Simulation summary

When a Ga atom (bonded to 4 O; 3.93 Å from the defect) at an O vacancy (charge +2; the missing O was bonded to 3 Ga; nearest metals Ga at 2.0 Å, Ga at 2.2 Å, Ga at 2.3 Å, Ga at 3.2 Å and Ga at 3.9 Å) in a-InGaO (In:Ga = 1:5) is calculated with LAK on r2SCAN geometries (remark: such values missed their lab check; a learned potential made the glass; the sign means little, as η is near 1), the ⁷¹Ga QCC (C_Q) is 9.1 MHz.

When a Ga atom (bonded to 4 O at 1.80 to 1.88 Å) in InGaZnO4 in the amorphous phase (quenched sample no. 8, free of defects) is calculated with HSE06 on r2SCAN geometries (remark: such values missed their lab check; a learned potential made the glass), the ⁷¹Ga QCC (C_Q) is -16.3 MHz.

When a Ga atom (bonded to 5 O at 1.86 to 2.09 Å) in amorphous oxide with a metal composition of In:Ga:Zn = 1:3:2 (quenched sample no. 5, free of defects) is calculated with r2SCAN with semicore states (remark: such values missed their lab check; a learned potential made the glass), the ⁷¹Ga QCC (C_Q) is 14.6 MHz.

We ran HSE06 on r2SCAN geometries on a Ga atom (bonded to 4 O; 3.98 Å from the defect) at an O vacancy holding one H (charge +1; as H on metal; the missing O was bonded to 1 Ga and 3 Zn; nearest metals Zn at 1.7 Å, Zn at 1.9 Å, Zn at 2.2 Å, Ga at 2.9 Å and Zn at 2.9 Å) in amorphous In-Ga-Zn oxide (In:Ga:Zn = 1:3:6) (remark: such values missed their lab check; a learned potential made the glass) and found that its ⁷¹Ga QCC (C_Q) is -18.9 MHz.

We ran HSE06 on r2SCAN geometries on a Ga atom (bonded to 4 O at 1.78 to 1.91 Å) in amorphous In-Ga-Zn oxide (In:Ga:Zn = 2:1:1) (defect-free, quenched sample 7) (remark: such values missed their lab check; a learned potential made the glass; the sign means little, as η is near 1) and found that its ⁷¹Ga QCC (C_Q) is -18.2 MHz.

We ran LAK on r2SCAN geometries on a Ga atom (with a share of the trapped electrons; neighbours O at 1.92, 1.94 and 1.96 Å; nearest metal In at 2.74 Å; 1.7 Å from the defect) at an O vacancy holding one H (charge -1; as H on metal; the missing O was bonded to 1 In and 2 Ga; nearest metals Ga at 1.7 Å, In at 1.8 Å, Ga at 2.3 Å, Ga at 3.2 Å and Ga at 3.3 Å) in amorphous oxide with a metal composition of In:Ga:Zn = 1:4:1 (remark: such values missed their lab check; a learned potential made the glass; metals trap two of the electrons, and in HSE06 such forms are almost never as stable as charge +1) and found that its ⁷¹Ga QCC (C_Q) is 24.7 MHz and its η (EFG) is 0.65.

We ran LAK on r2SCAN geometries on a Ga atom (bonded to 4 O; 2.09 Å from the defect) at an O vacancy holding one H (charge +1; as H on metal; the missing O was bonded to 2 Ga and 1 Zn; nearest metals Zn at 1.9 Å, Ga at 2.1 Å, Ga at 2.2 Å, Ga at 3.2 Å and Zn at 3.2 Å) in a-GaZnO (Ga:Zn = 1:1) (remark: such values missed their lab check; a learned potential made the glass) and found that its ⁷¹Ga QCC (C_Q) is 24.4 MHz.

When a Ga atom (bonded to 4 O; 3.57 Å from the defect) at interstitial H (charge +1; as a hydroxyl; nearest metals Ga at 2.2 Å, Ga at 2.3 Å, Ga at 2.6 Å, Ga at 2.8 Å and Ga at 3.4 Å) in a-GaZnO (Ga:Zn = 2:1) is calculated with LAK on r2SCAN geometries (remark: such values missed their lab check; a learned potential made the glass), the ⁷¹Ga QCC (C_Q) is 22.6 MHz.

When a Ga atom (bonded to 4 O; 3.32 Å from the defect) at an O vacancy holding one H (charge +1; as H on metal; the missing O was bonded to 2 In and 1 Ga; nearest metals Ga at 1.6 Å, In at 2.2 Å, In at 2.6 Å, In at 3.2 Å and In at 3.6 Å) in amorphous In-Ga-Zn oxide (In:Ga:Zn = 3:1:1) is calculated with LAK on r2SCAN geometries (remark: such values missed their lab check; a learned potential made the glass; the sign means little, as η is near 1), the ⁷¹Ga QCC (C_Q) is -13.3 MHz.

When a Ga atom (bonded to 4 O; 1.81 Å from the defect) at an O vacancy (charge +2; the missing O was bonded to 1 Ga and 3 Zn; nearest metals Ga at 1.8 Å, Zn at 2.0 Å, Zn at 2.2 Å, Zn at 2.7 Å and In at 3.6 Å) in amorphous In-Ga-Zn oxide (In:Ga:Zn = 2:1:2) is calculated with HSE06 on r2SCAN geometries (remark: such values missed their lab check; a learned potential made the glass), the ⁷¹Ga QCC (C_Q) is 17.8 MHz.

When a Ga atom (with a share of the trapped electrons; neighbours O at 1.87, 1.87, 2.16 and 2.34 Å; nearest metal Ga at 2.68 Å; 1.59 Å from the defect) at an O vacancy (charge 0; the missing O was bonded to 2 Ga and 1 Zn; nearest metals Ga at 1.6 Å, Ga at 1.6 Å, Zn at 2.4 Å, Zn at 3.2 Å and Zn at 3.6 Å) in amorphous oxide with a metal composition of In:Ga:Zn = 1:1:2 is calculated with LAK on r2SCAN geometries (remark: such values missed their lab check; a learned potential made the glass), the ⁷¹Ga QCC (C_Q) is 29.7 MHz and the η (EFG) is 0.53.

When a Ga atom (bonded to 5 O; 2.77 Å from the defect) at interstitial H (charge -1; as a hydroxyl; nearest metals Ga at 2.5 Å, In at 2.6 Å, In at 2.7 Å, Ga at 2.8 Å and In at 3.1 Å) in amorphous oxide with a metal composition of In:Ga:Zn = 4:1:1 is calculated with r2SCAN (remark: such values missed their lab check; a learned potential made the glass; metals trap two of the electrons, and in HSE06 such forms are almost never as stable as charge +1; includes a lasting rearrangement of the glass), the ⁷¹Ga QCC (C_Q) is 27.0 MHz and the η (EFG) is 0.23.

We ran HSE06 on r2SCAN geometries on a Ga atom (bonded to 4 O; to 5 O without the defect; 3.78 Å from the defect) at an O vacancy holding one H (charge -1; as H on metal; the missing O was bonded to 2 In and 1 Ga; nearest metals Ga at 1.6 Å, In at 1.9 Å, In at 2.3 Å, In at 3.2 Å and Zn at 3.3 Å) in amorphous oxide with a metal composition of In:Ga:Zn = 1:2:1 (remark: such values missed their lab check; a learned potential made the glass; metals trap two of the electrons, and in HSE06 such forms are almost never as stable as charge +1) and found that its ⁷¹Ga QCC (C_Q) is 22.0 MHz.

When a Ga atom (bonded to 5 O; 3.61 Å from the defect) at an O vacancy holding two H (charge 0; as two H on metals; the missing O was bonded to 1 In and 2 Ga; nearest metals Ga at 1.8 Å, In at 2.1 Å, Ga at 2.9 Å, Ga at 3.0 Å and Ga at 3.3 Å) in a-InGaO (In:Ga = 1:1) is calculated with r2SCAN (remark: such values missed their lab check; a learned potential made the glass; includes a lasting rearrangement of the glass), the ⁷¹Ga QCC (C_Q) is -9.9 MHz and the η (EFG) is 0.35.

We ran LAK on r2SCAN geometries on a Ga atom (bonded to 4 O at 1.80 to 1.89 Å) in amorphous oxide with a metal composition of In:Ga:Zn = 3:1:2 (quenched sample no. 7, free of defects) (remark: such values missed their lab check; a learned potential made the glass) and found that its ⁷¹Ga QCC (C_Q) is 5.4 MHz.

When a Ga atom (bonded to 5 O at 1.89 to 2.04 Å) (the higher in coupling of 2 such) in Ga2O3 in the amorphous phase (quenched sample no. 3, free of defects) is calculated with r2SCAN with semicore states (remark: such values missed their lab check; a learned potential made the glass), the ⁷¹Ga QCC (C_Q) is 24.4 MHz.